CdZn₂S₃ in P3m1, under uniaxial strain of -3.6% in the [11̄00] direction, other dimensions fixed by PBE → conduction-band effective mass 0.16 m_0
Ge4SSeTe2 in Pm, +3.38% shear strain between [100] and [010] by rev-vdW-DF2 (remark: doubtful: the gap is so narrow that the bands may be inverted) → conduction-band effective mass 0.33 m_0
PZT 50/50 in P4/mmm by mBJ (remark: doubtful) → conduction-band effective mass 0.90 m_0
trigonal lithium hexafluorozirconate by LDA → conduction-band effective mass 3.84 m_0
CdZnTe2 in R3m, -1.2% biaxial strain in the (0001) plane by WC → conduction-band effective mass 0.05 m_0
ZrSiC2 in R3m by PBE → conduction-band effective mass 0.48 m_0
Al₄PAs₂Sb in Pm, ε_[001] = +1.6%, uniaxial by LDA → conduction-band effective mass 0.25 m_0
ZrHf2N4 in R3m by PBE → conduction-band effective mass 0.27 m_0
BaBiO₂Cl in Cmcm, (001) biaxial strain, ε = +1% by PBE+D4 (remark: doubtful) → conduction-band effective mass 0.86 m_0
CsRbGe₂Br₆ in P4/mmm, keeping the CsRbSn₂Br₆ lattice by PBE → conduction-band effective mass 0.22 m_0
In₃GaP₄ in Amm2 by GLLB-SC → conduction-band effective mass 0.10 m_0
2H-tungsten diselenide in P6₃/mmc, ε_[11̄00] = +1%, uniaxial by GFN1-xTB (tight binding) (remark: doubtful) → conduction-band effective mass 0.60 m_0
Sr2AlNbO6 in P4/mmm by PBE (remark: doubtful) → conduction-band effective mass 0.42 m_0
BeIn₂P₂S in P6̄m2 by rSCAN → conduction-band effective mass 0.38 m_0
Si₂C₃ in I4̄m2, ε_[001] = -1.2%, uniaxial by GFN1-xTB (tight binding) → conduction-band effective mass 0.54 m_0
LN in C2/m, +1% (001) biaxial strain, out-of-plane dimension fixed by PBE (remark: doubtful) → conduction-band effective mass 2.90 m_0
KLaTi₂O₆ in Fm3̄m by mBJ (remark: doubtful) → conduction-band effective mass 0.98 m_0
CdHg₂Zn₂S₅ in Imm2, (010) biaxial strain, ε = -0.75% by r²SCAN → conduction-band effective mass 0.12 m_0
AuAsP₂O₇ in C2 by PBEsol → conduction-band effective mass 1.46 m_0
Ge₅Si₇ in Cm by RPBE (remark: doubtful) → conduction-band effective mass 0.31 m_0
InGa₂Al₃P₆ in Cm, ε_[001] = +0.8%, uniaxial by PBEsol+D3 → conduction-band effective mass 0.33 m_0
BaSrHfZrO₆ in Pmmm by PBE → conduction-band effective mass 0.50 m_0
Mg₄CdO₅ in Immm by PBE+D3 → conduction-band effective mass 0.32 m_0
germanium monoselenide, atomically thin sheet, in-plane ε_xx = ε_yy = +1.5% by r²SCAN → conduction-band effective mass 0.20 m_0
SnSi₅Ge₆ in Pm, ε_[100] = +1.6%, uniaxial by LDA (remark: doubtful: the gap is so narrow that the bands may be inverted) → conduction-band effective mass 0.14 m_0
MgZn3O4 in Cm by PBE+D3(BJ) → conduction-band effective mass 0.20 m_0
TlAl2P3 in I-4m2 by LDA → conduction-band effective mass 0.13 m_0
sinoite (disilicon dinitride oxide), (100) biaxial strain, ε = +2% by PBE+D3 → conduction-band effective mass 0.45 m_0
TiSiO4 in P-421m by r²SCAN+D3(BJ)-ATM → conduction-band effective mass 2.29 m_0
Pb₂TiSnO₆ in P4mm by r²SCAN (remark: doubtful) → conduction-band effective mass 0.82 m_0
BaCaHf2O6 in Amm2 by LDA → conduction-band effective mass 0.63 m_0
Tl₂As₂TiS₆ in P3̄ by optB88-vdW (remark: doubtful) → conduction-band effective mass 0.94 m_0